Q: What does rev-vdW-DF2 give for hfac* + NH3* → Hhfac* + NH2* on Ir(100) (Hhfac: hexafluoroacetylacetone (enol), hfac: hexafluoroacetylacetonate)?
A: The r(N···H) of the scissile bond in the transition structure is 2.31 Å, the dTS(O-H), forming bond is 0.99 Å, the transition-state imaginary-mode wavenumber with immobile slab atoms, sign dropped is 214 1/cm, the net adsorbate charge at the transition state from Bader analysis is -0.92 e and the zero-point vibrational energy correction to the forward reaction barrier is -0.05 eV.